With HSE06@PBE, we obtain for a 2D form of InGaSe₂ (space group P6₃mc) (3L) (remark: doubtful) an electron affinity of 4.6 eV.
With PBE0@PBE, we obtain for ferroelectric LiTaO₃(112̄0) (space group R3c) (5.2 Å slab) an electron affinity of 1.6 eV.
With r2SCAN+D3(BJ)-ATM, we obtain for fergusonite YNbO₄(010) (10.9 Å slab) an electron affinity of 3.5 eV.
Calculations on the (110) surface of CuAlTe2 (space group I-42d) (8.6 Å film) with PBE yield an electron affinity of 4.0 eV.